Q: What does SCAN give for La3GdO6 (P3m1)?
A: The largest single-site spin moment (m_max) is 6.836 μ_B.

Task: estimate the r²SCAN result for Th5Sn3 (P63/mcm, no. 193).
Answer: compression modulus 75 GPa